Relaxed structures from a DFT study of these cases:
- interstitial F in Ti5Si3 (P63/mcm)
- a neutral Si vacancy in Ti5Si3 (P63/mcm)
- F trapped at a vacancy of Si in Ti5Si3 (P63/mcm)
- a neutral Ti vacancy in Ti5Si3 (P63/mcm); the lowest of the inequivalent Ti sites
- F trapped at a vacancy of Ti in Ti5Si3 (P63/mcm); the lowest of the inequivalent Ti sites, F next to 5 Ti
- F migration by the interstitial mechanism in Ti5Si3 (P63/mcm)

They can include metastable forms, forms that only their symmetry keeps from distorting, and reference structures, such as a clean host or a free molecule. Many lattices were held, and may come from another functional. Learned potentials proposed many of the starting structures, and made any amorphous part.

A supercell (1 F, 54 Si and 90 Ti atoms), relaxed in r2SCAN:
145
Lattice="11.1739 -6.4512 0 0 -12.9025 0 0 0 -15.3383" pbc="T T T"
Si 0.821 -6.443 -14.167
Ti 10.245 -17.745 -14.06
Si 8.911 -15.43 -14.072
Ti 6.521 -14.516 -14.067
Ti 1.868 -12.914 -14.068
Si 4.537 -12.91 -14.077
Ti 6.508 -11.285 -14.064
Si 1.468 -10.399 -14.068
Si 8.896 -10.368 -14.065
Si 5.188 -8.989 -14.062
Ti 2.806 -8.084 -14.081
Ti 10.245 -8.057 -14.064
Si 8.252 -6.448 -14.064
Ti 2.801 -4.833 -14.063
Si 5.188 -3.916 -14.068
Si 1.464 -2.528 -14.063
Ti 9.332 -12.894 -14.036
Ti 5.57 -6.45 -14.049
Ti 7.447 -17.197 -12.785
Ti 3.725 -15.048 -12.787
Ti 3.73 -10.787 -12.797
Ti 11.172 -10.744 -12.795
Ti 0.009 -8.658 -12.813
Ti 7.438 -8.589 -12.781
Si 9.717 -16.822 -11.504
Si 5.986 -15.411 -11.504
Ti 8.34 -14.532 -11.504
Si 2.911 -12.914 -11.504
Ti 5.582 -12.893 -11.504
Si 10.035 -12.738 -11.502
Ti 0.92 -11.311 -11.504
Ti 8.255 -11.162 -11.504
Si 5.938 -10.359 -11.504
Si 2.333 -9.068 -11.504
Si 9.714 -8.962 -11.504
Ti 4.693 -8.083 -11.504
F 0.44 -7.132 -11.507
Ti 2.311 -6.448 -11.501
Si 6.646 -6.44 -11.504
Ti 9.308 -6.442 -11.504
Ti 4.684 -4.798 -11.504
Si 2.267 -3.919 -11.504
Ti 0.933 -1.624 -11.504
Ti 7.447 -17.197 -10.223
Ti 3.725 -15.048 -10.221
Ti 3.73 -10.787 -10.21
Ti 11.172 -10.744 -10.213
Ti 0.009 -8.656 -10.195
Ti 7.438 -8.589 -10.227
Ti 9.333 -12.894 -8.972
Ti 5.57 -6.45 -8.959
Ti 10.245 -17.745 -8.948
Si 8.911 -15.43 -8.937
Ti 6.521 -14.516 -8.941
Ti 1.868 -12.914 -8.94
Si 4.537 -12.91 -8.931
Ti 6.508 -11.285 -8.944
Si 1.468 -10.399 -8.94
Si 8.896 -10.368 -8.943
Si 5.188 -8.989 -8.946
Ti 2.806 -8.084 -8.927
Ti 10.245 -8.057 -8.944
Si 8.252 -6.448 -8.944
Ti 2.801 -4.832 -8.944
Si 5.189 -3.916 -8.939
Si 1.464 -2.528 -8.945
Si 0.821 -6.444 -8.843
Ti 7.453 -17.201 -7.666
Ti 3.727 -10.757 -7.657
Ti 11.167 -10.726 -7.664
Ti 0.013 -8.62 -7.662
Ti 7.448 -8.6 -7.664
Ti 3.727 -2.151 -7.661
Si 9.715 -16.824 -6.386
Si 5.995 -15.429 -6.387
Ti 8.385 -14.511 -6.382
Si 2.92 -12.907 -6.385
Ti 5.589 -12.902 -6.388
Si 10.385 -12.901 -6.417
Ti 0.932 -11.293 -6.386
Ti 8.382 -11.294 -6.384
Si 5.993 -10.374 -6.386
Si 2.272 -8.982 -6.378
Si 9.712 -8.975 -6.382
Ti 4.66 -8.067 -6.392
Ti 1.875 -6.451 -6.361
Si 6.643 -6.449 -6.395
Ti 9.311 -6.45 -6.391
Ti 4.661 -4.834 -6.391
Si 2.267 -3.921 -6.385
Ti 0.931 -1.613 -6.392
Ti 3.727 -10.756 -5.109
Ti 0.004 -8.596 -5.11
Ti 7.449 -8.599 -5.112
Ti 0 -4.303 -5.111
Ti 7.451 -4.301 -5.112
Ti 3.728 -2.151 -5.109
Ti 10.244 -17.741 -3.835
Si 8.913 -15.43 -3.835
Ti 6.522 -14.515 -3.835
Ti 1.864 -12.903 -3.835
Si 4.534 -12.905 -3.835
Ti 9.317 -12.902 -3.835
Ti 6.522 -11.292 -3.835
Si 1.46 -10.374 -3.835
Si 8.909 -10.373 -3.835
Si 5.187 -8.982 -3.835
Ti 2.797 -8.065 -3.835
Ti 10.244 -8.062 -3.835
Ti 5.587 -6.452 -3.835
Si 0.812 -6.449 -3.835
Si 8.256 -6.449 -3.835
Ti 2.797 -4.838 -3.835
Si 5.187 -3.924 -3.835
Si 1.461 -2.53 -3.835
Ti 3.727 -10.756 -2.561
Ti 0.003 -8.596 -2.56
Ti 7.449 -8.598 -2.558
Ti 0 -4.303 -2.558
Ti 7.451 -4.301 -2.558
Ti 3.728 -2.152 -2.56
Si 9.715 -16.825 -1.284
Si 5.995 -15.429 -1.282
Ti 8.385 -14.511 -1.287
Si 2.92 -12.907 -1.284
Ti 5.588 -12.902 -1.282
Si 10.385 -12.901 -1.253
Ti 0.932 -11.293 -1.283
Ti 8.382 -11.294 -1.285
Si 5.993 -10.374 -1.284
Si 2.272 -8.982 -1.292
Si 9.712 -8.975 -1.288
Ti 4.66 -8.067 -1.277
Ti 1.876 -6.451 -1.309
Si 6.643 -6.449 -1.274
Ti 9.311 -6.45 -1.279
Ti 4.661 -4.834 -1.279
Si 2.267 -3.921 -1.284
Ti 0.931 -1.614 -1.277
Ti 7.453 -17.201 -0.004
Ti 3.727 -10.757 -0.013
Ti 11.167 -10.726 -0.005
Ti 0.013 -8.62 -0.008
Ti 7.448 -8.6 -0.006
Ti 3.727 -2.151 -0.009

A supercell (1 F, 54 Si and 90 Ti atoms), relaxed in r2SCAN:
145
Lattice="11.1739 -6.4512 0 0 -12.9025 0 0 0 -15.3383" pbc="T T T"
Ti 10.239 -17.747 -14.06
Si 8.907 -15.44 -14.082
Ti 6.519 -14.514 -14.068
Ti 1.86 -12.909 -14.06
Si 4.524 -12.908 -14.083
Ti 9.3 -12.909 -14.068
Ti 6.519 -11.305 -14.068
Si 1.45 -10.389 -14.064
Si 8.905 -10.379 -14.082
Ti 10.238 -8.073 -14.06
Si 8.261 -6.457 -14.065
Si 1.451 -2.527 -14.064
Si 5.195 -9.011 -14.033
Ti 2.774 -8.099 -14.031
Si 0.775 -6.457 -14.034
Ti 5.619 -6.458 -14.029
Ti 2.772 -4.814 -14.032
Si 5.194 -3.905 -14.033
Ti 11.167 -15.071 -12.784
Ti 3.711 -10.767 -12.785
Ti 11.166 -10.747 -12.784
Ti 7.458 -8.605 -12.784
Ti 7.457 -4.311 -12.784
Ti 3.711 -2.147 -12.784
Si 9.711 -16.833 -11.497
Si 5.984 -15.44 -11.52
Ti 8.377 -14.523 -11.515
Si 2.912 -12.909 -11.497
Ti 5.579 -12.909 -11.516
Si 10.366 -12.909 -11.519
Ti 0.925 -11.299 -11.503
Ti 8.377 -11.293 -11.516
Si 5.984 -10.378 -11.519
Si 2.26 -8.988 -11.503
Si 9.712 -8.984 -11.496
Ti 4.65 -8.068 -11.508
Ti 1.859 -6.457 -11.509
Si 6.643 -6.458 -11.502
Ti 9.31 -6.457 -11.503
Ti 4.65 -4.847 -11.51
Si 2.258 -3.925 -11.503
Ti 0.924 -1.615 -11.504
Ti 11.17 -15.057 -10.229
Ti 3.722 -10.758 -10.229
Ti 11.169 -10.762 -10.229
Ti 7.443 -8.61 -10.229
Ti 7.442 -4.306 -10.229
Ti 3.723 -2.158 -10.229
Si 8.905 -15.438 -8.956
Ti 6.513 -14.523 -8.954
Si 4.527 -12.909 -8.956
Ti 9.309 -12.909 -8.954
Ti 6.514 -11.297 -8.954
Si 1.454 -10.382 -8.95
Si 8.903 -10.382 -8.956
Ti 2.789 -8.072 -8.952
Ti 5.584 -6.458 -8.952
Si 8.251 -6.457 -8.95
Ti 2.789 -4.846 -8.952
Si 1.456 -2.536 -8.95
Ti 10.238 -17.747 -8.947
Ti 1.86 -12.909 -8.947
Si 5.18 -8.987 -8.948
Ti 10.238 -8.073 -8.946
Si 0.802 -6.458 -8.948
Si 5.179 -3.931 -8.949
Ti 11.169 -15.06 -7.674
Ti 3.72 -10.761 -7.674
Ti 11.168 -10.758 -7.674
Ti 7.447 -8.609 -7.674
Ti 7.446 -4.307 -7.674
Ti 3.721 -2.155 -7.674
Si 9.71 -16.832 -6.392
Si 5.986 -15.437 -6.398
Ti 8.376 -14.522 -6.401
Si 2.914 -12.91 -6.392
Ti 5.581 -12.909 -6.401
Si 10.363 -12.909 -6.398
Ti 0.927 -11.295 -6.393
Ti 8.377 -11.294 -6.4
Si 5.985 -10.38 -6.398
Si 2.262 -8.985 -6.4
Si 9.711 -8.985 -6.392
Ti 4.651 -8.07 -6.396
Ti 1.857 -6.458 -6.395
Si 6.638 -6.458 -6.399
Ti 9.306 -6.457 -6.393
Ti 4.652 -4.844 -6.396
Si 2.26 -3.929 -6.4
Ti 0.927 -1.619 -6.393
Ti 11.172 -15.061 -5.119
Ti 3.718 -10.758 -5.119
Ti 11.172 -10.757 -5.119
Ti 7.446 -8.605 -5.119
Ti 7.445 -4.31 -5.119
Ti 3.718 -2.158 -5.119
Si 8.904 -15.436 -3.851
Si 4.529 -12.909 -3.851
Si 8.903 -10.383 -3.851
Ti 10.237 -17.746 -3.834
Ti 6.516 -14.519 -3.846
Ti 1.862 -12.909 -3.833
Ti 9.304 -12.909 -3.846
Ti 6.517 -11.3 -3.845
Si 1.456 -10.379 -3.829
Si 5.183 -8.99 -3.845
Ti 2.791 -8.069 -3.841
Ti 10.237 -8.073 -3.833
Si 0.799 -6.457 -3.844
Ti 5.581 -6.458 -3.84
Si 8.248 -6.457 -3.828
Ti 2.791 -4.848 -3.84
Si 5.181 -3.927 -3.846
Si 1.458 -2.538 -3.828
Ti 7.447 -17.197 -2.563
Ti 3.73 -15.05 -2.563
Ti 11.157 -15.055 -2.564
Ti 3.729 -10.768 -2.564
Ti 11.158 -10.763 -2.563
Ti 7.449 -8.62 -2.563
Si 9.708 -16.828 -1.266
Si 5.991 -15.428 -1.283
Ti 8.377 -14.521 -1.288
Si 2.917 -12.909 -1.265
Ti 5.581 -12.908 -1.288
Si 10.355 -12.909 -1.283
Ti 0.923 -11.303 -1.28
Ti 8.377 -11.294 -1.288
Si 5.989 -10.387 -1.284
Si 2.248 -9.008 -1.317
Si 9.71 -8.988 -1.266
Ti 4.668 -8.099 -1.317
Ti 1.825 -6.459 -1.316
Si 6.668 -6.458 -1.315
Ti 9.316 -6.457 -1.279
Ti 4.67 -4.813 -1.319
Si 2.246 -3.904 -1.315
Ti 0.922 -1.61 -1.28
Ti 3.72 -10.736 -0.005
Ti 0.015 -8.598 -0.005
Ti 7.427 -8.597 -0.005
F 3.722 -6.458 -0.004
Ti 0.014 -4.318 -0.004
Ti 7.427 -4.318 -0.005
Ti 3.721 -2.178 -0.005

A supercell (1 F, 54 Si and 90 Ti atoms), relaxed in r2SCAN:
145
Lattice="11.1739 -6.4512 0 0 -12.9025 0 0 0 -15.3383" pbc="T T T"
Ti 7.419 -8.614 -15.335
Ti 0.003 -4.333 -15.335
Si 1.369 -10.53 -14.59
Ti 10.224 -17.776 -14.092
Ti 6.519 -14.513 -14.053
Ti 1.841 -12.935 -14.092
Ti 9.311 -12.907 -14.078
Ti 6.514 -11.293 -14.077
Si 8.903 -10.383 -14.074
Ti 10.232 -8.082 -14.057
Ti 5.569 -6.451 -14.063
Si 8.24 -6.465 -14.057
Ti 2.803 -4.854 -14.063
Si 5.184 -3.922 -14.073
Si 1.455 -2.548 -14.058
Si 8.914 -15.437 -14.032
Si 4.522 -12.901 -14.031
Si 5.159 -8.98 -14.02
Ti 2.768 -8.107 -14.047
Si 0.817 -6.473 -14.018
Ti 11.172 -10.75 -12.78
Ti 3.676 -10.724 -12.782
F 1.861 -9.677 -12.782
Ti 0.047 -8.629 -12.782
Ti 7.451 -8.602 -12.78
Ti 7.447 -4.3 -12.785
Ti 3.725 -2.152 -12.785
Si 9.738 -16.824 -11.545
Si 5.994 -15.422 -11.492
Ti 8.383 -14.511 -11.486
Si 2.907 -12.881 -11.546
Ti 5.587 -12.897 -11.485
Si 10.376 -12.904 -11.534
Ti 8.378 -11.292 -11.515
Ti 0.955 -11.247 -11.52
Si 5.983 -10.367 -11.533
Si 9.714 -8.98 -11.493
Ti 4.673 -8.029 -11.47
Ti 9.329 -6.45 -11.504
Ti 1.882 -6.418 -11.47
Si 6.657 -6.437 -11.508
Ti 4.666 -4.82 -11.511
Si 2.269 -3.903 -11.507
Ti 0.921 -1.596 -11.504
Si 2.355 -8.823 -10.975
Ti 7.478 -17.19 -10.23
Ti 3.721 -15.02 -10.23
Ti 11.125 -15.018 -10.199
Ti 3.777 -10.777 -10.199
Ti 7.444 -8.595 -10.224
Ti 0.008 -4.303 -10.224
Ti 10.269 -17.731 -8.958
Ti 1.858 -12.874 -8.959
Si 8.91 -10.371 -8.966
Si 1.49 -10.319 -8.991
Si 8.272 -6.441 -8.952
Si 5.189 -3.914 -8.973
Si 1.46 -2.509 -8.952
Si 8.908 -15.426 -8.907
Ti 6.521 -14.509 -8.938
Si 4.535 -12.9 -8.906
Ti 9.312 -12.896 -8.949
Ti 6.524 -11.288 -8.948
Si 5.205 -8.967 -8.899
Ti 10.243 -8.064 -8.941
Si 0.807 -6.427 -8.898
Ti 5.611 -6.439 -8.945
Ti 2.792 -4.812 -8.945
Ti 2.851 -7.966 -8.697
Ti 11.165 -10.726 -7.665
Ti 7.475 -8.596 -7.665
Ti 7.439 -4.301 -7.672
Ti 3.73 -2.159 -7.672
Ti 3.716 -10.727 -7.647
Ti 0.024 -8.596 -7.648
Si 9.71 -16.817 -6.419
Si 5.988 -15.433 -6.382
Ti 8.375 -14.506 -6.383
Si 2.927 -12.901 -6.42
Ti 5.595 -12.902 -6.383
Si 10.366 -12.891 -6.406
Ti 0.931 -11.289 -6.428
Ti 8.386 -11.278 -6.401
Si 5.999 -10.369 -6.404
Si 9.72 -8.969 -6.366
Si 6.648 -6.452 -6.389
Ti 9.314 -6.443 -6.394
Ti 4.65 -4.846 -6.41
Si 2.261 -3.918 -6.389
Ti 0.935 -1.605 -6.393
Si 2.262 -8.984 -6.298
Ti 4.66 -8.061 -6.342
Ti 1.86 -6.445 -6.341
Ti 7.452 -17.204 -5.119
Ti 3.722 -15.049 -5.119
Ti 11.148 -15.037 -5.113
Ti 3.749 -10.767 -5.113
Ti 7.445 -8.601 -5.108
Ti 0.002 -4.305 -5.108
Ti 10.237 -17.743 -3.882
Ti 1.864 -12.908 -3.883
Si 1.461 -10.37 -3.929
Si 5.177 -3.933 -3.86
Si 8.898 -15.435 -3.823
Ti 6.512 -14.526 -3.827
Si 4.532 -12.913 -3.822
Ti 9.303 -12.902 -3.848
Ti 6.523 -11.298 -3.847
Si 8.909 -10.372 -3.845
Si 5.187 -8.988 -3.807
Ti 2.793 -8.065 -3.797
Ti 10.248 -8.056 -3.816
Si 0.797 -6.452 -3.806
Ti 5.583 -6.459 -3.835
Si 8.25 -6.451 -3.838
Ti 2.789 -4.846 -3.835
Si 1.462 -2.533 -3.838
Ti 3.699 -10.758 -2.579
Ti 11.167 -10.743 -2.555
Ti 0.007 -8.626 -2.579
Ti 7.459 -8.602 -2.555
Ti 7.423 -4.306 -2.562
Ti 3.733 -2.175 -2.562
Ti 0.873 -11.388 -1.529
Si 9.693 -16.838 -1.326
Si 5.988 -15.433 -1.262
Ti 8.373 -14.517 -1.276
Si 2.916 -12.927 -1.328
Ti 5.586 -12.908 -1.275
Si 10.362 -12.904 -1.322
Ti 8.376 -11.296 -1.288
Si 5.99 -10.379 -1.321
Si 9.709 -8.988 -1.255
Ti 4.628 -8.074 -1.267
Ti 1.865 -6.479 -1.266
Si 6.625 -6.461 -1.276
Ti 9.286 -6.463 -1.279
Ti 4.655 -4.838 -1.284
Si 2.264 -3.942 -1.276
Ti 0.931 -1.639 -1.279
Si 2.233 -9.034 -1.236
Ti 11.12 -15.027 -0.028
Ti 3.772 -10.786 -0.028
Ti 7.454 -4.307 -0.003
Ti 3.716 -2.148 -0.004

A supercell (1 F, 53 Si and 90 Ti atoms), relaxed in r2SCAN:
144
Lattice="11.1739 -6.4512 0 0 -12.9025 0 0 0 -15.3383" pbc="T T T"
Ti 0.003 -4.262 -15.325
Ti 3.691 -2.134 -15.326
Ti 10.242 -17.74 -14.065
Si 8.906 -15.426 -14.057
Ti 6.511 -14.52 -14.059
Ti 1.854 -12.887 -14.051
Si 4.528 -12.902 -14.057
Ti 9.319 -12.899 -14.059
Ti 6.521 -11.295 -14.059
Si 1.458 -10.363 -14.06
Si 8.91 -10.372 -14.057
Si 5.184 -8.979 -14.067
Ti 2.797 -8.058 -14.074
Ti 10.234 -8.049 -14.051
Ti 5.58 -6.451 -14.074
Si 0.818 -6.433 -14.11
Si 8.246 -6.445 -14.06
Si 5.162 -3.925 -14.11
Si 1.451 -2.514 -14.091
Ti 2.783 -4.821 -13.925
Ti 3.724 -10.749 -12.781
Ti 0 -8.583 -12.786
Ti 7.447 -8.599 -12.781
Ti 0.008 -4.3 -12.783
Ti 7.434 -4.291 -12.786
Ti 3.72 -2.157 -12.783
Si 9.71 -16.819 -11.514
Si 5.989 -15.423 -11.498
Ti 8.377 -14.508 -11.502
Si 2.913 -12.9 -11.505
Ti 5.58 -12.898 -11.503
Si 10.362 -12.898 -11.498
Ti 0.928 -11.284 -11.505
Ti 8.38 -11.282 -11.502
Si 5.987 -10.37 -11.502
Si 2.263 -8.975 -11.51
Si 9.715 -8.973 -11.505
Ti 4.652 -8.057 -11.509
Ti 1.858 -6.446 -11.514
Si 6.641 -6.448 -11.51
Ti 9.308 -6.446 -11.505
Ti 4.654 -4.832 -11.514
Si 2.262 -3.918 -11.451
Ti 0.932 -1.615 -11.51
Ti 7.45 -17.201 -10.228
Ti 11.172 -15.052 -10.228
Ti 3.728 -15.041 -10.223
Ti 3.722 -10.751 -10.225
Ti 11.162 -10.749 -10.223
Ti 7.45 -8.599 -10.225
Si 0.803 -6.449 -8.953
Si 5.184 -3.92 -8.952
Ti 10.241 -17.738 -8.949
Si 8.908 -15.428 -8.949
Ti 6.516 -14.515 -8.943
Ti 1.863 -12.903 -8.944
Si 4.532 -12.9 -8.943
Ti 9.313 -12.901 -8.943
Ti 6.518 -11.289 -8.943
Si 1.458 -10.374 -8.945
Si 8.906 -10.374 -8.942
Si 5.184 -8.978 -8.95
Ti 2.79 -8.064 -8.948
Ti 10.243 -8.065 -8.944
Ti 5.589 -6.449 -8.948
Si 8.255 -6.45 -8.945
Ti 2.796 -4.842 -8.939
Si 1.461 -2.53 -8.946
Ti 7.449 -17.2 -7.67
Ti 3.728 -15.051 -7.663
Ti 11.171 -15.051 -7.67
Ti 3.726 -10.755 -7.668
Ti 11.171 -10.755 -7.663
Ti 7.452 -8.604 -7.668
Si 9.714 -16.826 -6.389
Si 5.99 -15.429 -6.386
Ti 8.379 -14.513 -6.389
Si 2.919 -12.908 -6.385
Ti 5.583 -12.904 -6.383
Si 10.367 -12.901 -6.386
Ti 0.931 -11.293 -6.391
Ti 8.383 -11.287 -6.383
Si 5.99 -10.375 -6.384
Si 2.265 -8.984 -6.396
Si 9.72 -8.982 -6.385
Ti 4.655 -8.063 -6.394
Ti 1.859 -6.459 -6.402
Si 6.648 -6.454 -6.396
Ti 9.314 -6.453 -6.391
Ti 4.664 -4.839 -6.402
Si 2.269 -3.929 -6.411
Ti 0.936 -1.621 -6.384
Ti 3.724 -10.758 -5.111
Ti 0 -8.602 -5.113
Ti 7.455 -8.604 -5.111
Ti 0.019 -4.305 -5.091
Ti 7.449 -4.301 -5.113
Ti 3.719 -2.169 -5.091
Ti 2.821 -4.888 -3.926
Ti 10.246 -17.745 -3.83
Si 8.909 -15.43 -3.836
Ti 6.521 -14.513 -3.827
Ti 1.865 -12.888 -3.835
Si 4.528 -12.91 -3.821
Ti 9.308 -12.903 -3.827
Ti 6.524 -11.3 -3.828
Si 1.458 -10.372 -3.832
Si 8.917 -10.376 -3.82
Si 5.188 -8.985 -3.841
Ti 2.798 -8.074 -3.843
Ti 10.23 -8.058 -3.835
Si 0.803 -6.465 -3.835
Ti 5.594 -6.46 -3.843
Si 8.253 -6.448 -3.832
Si 5.197 -3.927 -3.835
Si 1.445 -2.5 -3.832
Ti 7.455 -17.201 -2.556
Ti 11.169 -15.057 -2.556
Ti 3.727 -10.75 -2.557
Ti 7.446 -8.602 -2.556
Ti 0.034 -4.277 -2.547
Ti 3.686 -2.166 -2.548
F 2.691 -4.665 -1.818
Si 9.714 -16.826 -1.277
Si 5.958 -15.447 -1.273
Ti 8.375 -14.506 -1.278
Si 2.919 -12.902 -1.283
Ti 5.582 -12.911 -1.273
Si 10.399 -12.884 -1.272
Ti 0.929 -11.292 -1.276
Ti 8.39 -11.289 -1.273
Si 5.993 -10.38 -1.271
Si 2.263 -8.992 -1.282
Si 9.714 -8.979 -1.284
Ti 4.664 -8.079 -1.288
Ti 1.858 -6.492 -1.302
Si 6.655 -6.455 -1.282
Ti 9.315 -6.451 -1.276
Ti 4.691 -4.853 -1.303
Ti 0.878 -1.521 -1.267
Ti 7.448 -17.199 -0.002
Ti 11.171 -15.05 -0.002
Ti 3.721 -10.756 0.001
Ti 7.454 -8.601 0.001

A supercell (1 F, 54 Si and 89 Ti atoms), relaxed in r2SCAN:
144
Lattice="11.1739 -6.4512 0 0 -12.9025 0 0 0 -15.3383" pbc="T T T"
F 11.133 -19.284 -15.263
Ti 0.044 -4.248 -15.32
Ti 3.657 -2.162 -15.32
Si 8.899 -15.415 -14.063
Ti 6.511 -14.514 -14.052
Si 4.526 -12.907 -14.055
Ti 9.313 -12.896 -14.052
Ti 6.522 -11.297 -14.063
Si 8.914 -10.374 -14.055
Si 5.191 -8.992 -14.091
Ti 2.801 -8.059 -14.065
Ti 5.578 -6.456 -14.065
Si 0.808 -6.449 -14.083
Ti 2.799 -4.848 -14.077
Si 5.181 -3.924 -14.083
Ti 10.221 -17.704 -14.033
Ti 1.847 -12.905 -14.026
Si 1.473 -10.341 -14.035
Ti 10.251 -8.052 -14.025
Si 8.218 -6.446 -14.034
Si 1.478 -2.559 -13.914
Ti 7.441 -17.187 -12.781
Ti 3.758 -15.048 -12.768
Ti 11.163 -15.038 -12.781
Ti 3.733 -10.756 -12.784
Ti 11.153 -10.779 -12.768
Ti 7.448 -8.611 -12.784
Si 9.711 -16.821 -11.501
Si 5.995 -15.429 -11.481
Ti 8.378 -14.512 -11.502
Si 2.921 -12.904 -11.506
Ti 5.594 -12.902 -11.497
Si 10.364 -12.907 -11.482
Ti 0.929 -11.291 -11.511
Ti 8.376 -11.296 -11.497
Si 5.99 -10.375 -11.499
Si 2.264 -8.982 -11.516
Si 9.714 -8.982 -11.506
Ti 4.657 -8.066 -11.518
Si 6.646 -6.452 -11.516
Ti 9.313 -6.45 -11.511
Ti 1.863 -6.448 -11.504
Ti 4.653 -4.837 -11.504
Si 2.256 -3.909 -11.537
Ti 0.929 -1.61 -11.453
Ti 3.725 -10.753 -10.227
Ti 0.004 -8.605 -10.224
Ti 7.449 -8.602 -10.227
Ti 0.003 -4.3 -10.22
Ti 7.45 -4.306 -10.224
Ti 3.722 -2.153 -10.22
Si 5.184 -8.979 -8.952
Ti 10.246 -17.747 -8.947
Si 8.912 -15.436 -8.946
Ti 6.522 -14.518 -8.943
Ti 1.867 -12.903 -8.95
Si 4.534 -12.902 -8.945
Ti 9.311 -12.907 -8.943
Ti 6.517 -11.288 -8.943
Si 1.461 -10.377 -8.947
Si 8.906 -10.378 -8.946
Ti 2.793 -8.066 -8.949
Ti 10.241 -8.069 -8.95
Si 0.807 -6.452 -8.95
Ti 5.588 -6.452 -8.949
Si 8.256 -6.454 -8.947
Ti 2.796 -4.842 -8.947
Si 5.184 -3.925 -8.95
Si 1.46 -2.529 -8.945
Ti 3.727 -10.751 -7.669
Ti 0.002 -8.604 -7.669
Ti 7.447 -8.604 -7.669
Ti 0.003 -4.302 -7.675
Ti 7.45 -4.304 -7.669
Ti 3.724 -2.154 -7.675
Si 9.714 -16.826 -6.392
Si 5.995 -15.43 -6.401
Ti 8.381 -14.517 -6.387
Si 2.919 -12.902 -6.397
Ti 5.591 -12.902 -6.391
Si 10.365 -12.907 -6.401
Ti 0.931 -11.287 -6.392
Ti 8.378 -11.293 -6.391
Si 5.989 -10.374 -6.384
Si 2.266 -8.978 -6.389
Si 9.714 -8.98 -6.397
Ti 4.657 -8.066 -6.389
Si 6.641 -6.452 -6.389
Ti 1.863 -6.446 -6.398
Ti 9.309 -6.45 -6.392
Ti 4.651 -4.837 -6.398
Si 2.255 -3.906 -6.362
Ti 0.927 -1.606 -6.444
Ti 7.445 -17.198 -5.111
Ti 3.751 -15.046 -5.125
Ti 11.171 -15.047 -5.111
Ti 3.722 -10.755 -5.109
Ti 11.154 -10.771 -5.125
Ti 7.453 -8.601 -5.109
Si 1.465 -2.538 -3.962
Ti 1.837 -12.9 -3.868
Ti 10.253 -8.041 -3.867
Ti 10.239 -17.735 -3.836
Si 8.907 -15.428 -3.816
Ti 6.514 -14.515 -3.835
Si 4.522 -12.907 -3.829
Ti 9.313 -12.899 -3.835
Ti 6.521 -11.295 -3.821
Si 1.456 -10.368 -3.834
Si 8.917 -10.37 -3.829
Si 5.188 -8.986 -3.83
Ti 2.797 -8.065 -3.838
Ti 5.585 -6.455 -3.838
Si 0.813 -6.447 -3.834
Si 8.251 -6.445 -3.833
Ti 2.794 -4.84 -3.815
Si 5.176 -3.928 -3.834
Ti 3.714 -10.769 -2.553
Ti 0.006 -8.587 -2.556
Ti 7.469 -8.601 -2.553
Ti 0.053 -4.267 -2.573
Ti 7.433 -4.299 -2.556
Ti 3.668 -2.179 -2.573
Si 9.683 -16.773 -1.316
Si 5.96 -15.43 -1.264
Ti 8.358 -14.476 -1.274
Si 2.896 -12.954 -1.304
Ti 5.575 -12.899 -1.275
Si 10.382 -12.876 -1.264
Ti 0.92 -11.274 -1.304
Ti 8.383 -11.278 -1.275
Si 5.987 -10.37 -1.266
Si 2.266 -8.995 -1.277
Si 9.77 -8.986 -1.304
Ti 4.656 -8.064 -1.282
Ti 1.873 -6.477 -1.281
Si 6.657 -6.46 -1.277
Ti 9.304 -6.434 -1.303
Ti 4.672 -4.861 -1.281
Si 2.307 -3.996 -1.272
Ti 7.464 -17.207 -0.002
Ti 11.169 -15.068 -0.002
Ti 3.698 -10.788 -0.006
Ti 7.493 -8.597 -0.006
